According to r2SCAN+D3(BJ)-ATM, ordered ZnS0.8Te0.2 (I-4) (remark: doubtful: it includes the strain energy of another functional's geometry) has an energy of formation of -0.90 eV per atom.
At the r2SCAN+D3(BJ)-ATM level, Zn2Cd3S3Se2 (R3m) (remark: doubtful: it includes the strain energy of another functional's geometry) shows an energy of formation of -0.85 eV per atom.
According to PET-OMat-S (machine-learned potential), WYN3 (Pm) has an energy of formation of -1.03 eV per atom.
At the RPA@r2SCAN level, HfGaInMgO6 (R3) shows an energy of formation of -2.67 eV per atom.
According to PBEsol, PtRh3Ir2Ti2 (Fmmm) has an energy of formation of -0.73 eV per atom.
At the HSE06 level, HgCd3SSeTe2 (Amm2) shows an energy of formation of -0.53 eV per atom.
According to HSE06, BiCuLa2S5 (Ima2) has an energy of formation of -1.49 eV per atom.
According to HSE06, Al2CuAuTe4 (I-42m) has an energy of formation of -0.44 eV per atom.
According to PBEsol, KGeSb (P63mc) has an energy of formation of -0.25 eV per atom.
At the r2SCAN level, SrBaB2S5 (P1) shows an energy of formation of -1.39 eV per atom.
According to LDA, Sb2Ga2Al3As7 (R3m) (remark: doubtful: it includes the strain energy of another functional's geometry) has an energy of formation of -0.11 eV per atom.
According to PBEsol, Ti2Ta2CN (P3m1) has an energy of formation of -0.96 eV per atom.
At the r2SCAN level, ordered Cd0.5Zn0.5Te (P3m1) shows an energy of formation of -0.54 eV per atom.
At the vdW-DF2 level, CdK2Br4 (C2/m) shows an energy of formation of -1.65 eV per atom.
At the PBEsol level, LaScPt2Zn (I-4m2) shows an energy of formation of -0.95 eV per atom.
According to HSE06, VMoWS4 (Cm) (remark: not the ground state) has an energy of formation of -0.95 eV per atom.
According to PET-OMAD-S (machine-learned potential), CdPb5Se6 (C2/m) has an energy of formation of -0.52 eV per atom.
According to PET-MAD-S 1.6 (machine-learned potential), Sc6As2PSe3 (C2/m) has an energy of formation of -1.76 eV per atom.
At the rVV10 level, Cu2GeCl6 (R-3) shows an energy of formation of -0.79 eV per atom.
At the AM05 level, KRbCs2H4 (Cmmm) shows an energy of formation of -0.12 eV per atom.
At the LDA level, Ga2Mg2S2Se3 (P-3m1) shows an energy of formation of -1.01 eV per atom.
At the PBEsol level, ordered AlP0.2Sb0.8 (I-4) shows an energy of formation of -0.20 eV per atom.
At the PBEsol level, TiP2O6F2 (P-3m1) (remark: doubtful: it includes the strain energy of another functional's geometry) shows an energy of formation of -2.66 eV per atom.
At the HSE06 level, CoWZrSi2 (I-4m2) (remark: doubtful) shows an energy of formation of -0.41 eV per atom.
According to PET-MAD-S 1.6 (machine-learned potential), ScGa5InP7 (R3m) has an energy of formation of -0.56 eV per atom.
According to LDA, Zn2ScLa (P4/mmm) (remark: doubtful: it includes the strain energy of another functional's geometry) has an energy of formation of -0.30 eV per atom.
At the HSE06 level, RbCdP (P-6m2) shows an energy of formation of -0.37 eV per atom.
At the PET-MAD-S 1.6 (machine-learned potential) level, W5Nb2 (R-3m) shows an energy of formation of -0.04 eV per atom.
At the r2SCAN+SOC level, InAu6 (C2/m) shows an energy of formation of -0.08 eV per atom.
According to revTPSS, La4NiPt3Bi4 (P-43m) (remark: doubtful: it includes the strain energy of another functional's geometry) has an energy of formation of -0.88 eV per atom.
According to optB88-vdW, GaZnNiRu (F-43m) has an energy of formation of -0.25 eV per atom.
According to SCAN, Ag3Cu5 (Cmmm) (remark: doubtful: it includes the strain energy of another functional's geometry) has an energy of formation of 0.11 eV per atom.